First-principles data

With PBE+D3(BJ), we obtain for the V$_{\mathrm{Te}}^{0}$ defect (site 1 of 3) in Mo$_{4}$S$_{5}$Te$_{3}$ [No. 156] (36-atom supercell) (remark: doubtful) a net spin moment of the cell of 0.105 μB and a largest spin moment on one atom of 0.022 μB.

Calculations on the N$_{\mathrm{O}}$ defect (site 5 of 5) in TiSiO$_{4}$ (titanium orthosilicate) [No. 5] (doped with 12.5% nitrogen) with GGA-PBEsol yield a net spin moment of the cell of 1 μB and a largest spin moment on one atom of 0.486 μB.

Calculations on the Fe$_{\mathrm{Mg}}$ defect in MgZnSe$_{2}$ [No. 115] (doped with 12.5% iron) with GGA-PBE yield a net spin moment of the cell of 4.001 μB and a largest spin moment on one atom of 3.279 μB.

With GGA-PBE, we obtain for the V$_{\mathrm{Si}}^{0}$ defect (site 2 of 2) in HfZrSi$_{2}$O$_{8}$ [No. 82] (24-atom supercell) a net spin moment of the cell of 4 μB and a largest spin moment on one atom of 0.431 μB.